Computed values

Y0.5Bi0.5Al0.25In0.75O3/KNbO3 on KNbO3(001)
functional: a dielectric-dependent hybrid + spin-orbit coupling
remark: this method failed a lab check: barrier for electrons
conduction band step from Y0.5Bi0.5Al0.25In0.75O3 to KNbO3: -1.840 eV

film of Au(111) on SiC(110) (zinc blende type)
functional: r2SCAN+rVV10 with HSE06 band edges
n-SBH: 0.61 eV
measured: Au on SiC (4H): Schottky barrier for electrons 1.8 eV

RhBi deposited on Ge(001)
functional: r2SCAN
specific interface energy γi: 0.26 J/m²

Y in place of Ti at the interface of Ti(0001) on 4H-SiC(0001), 3.05×10¹⁴ per cm²
functional: r2SCAN
remark: the contact is strongly strained; an idealized interface; this method failed its lab check on Si and Ge
impurity energy at the interface relative to the Ti interior: 0.13 eV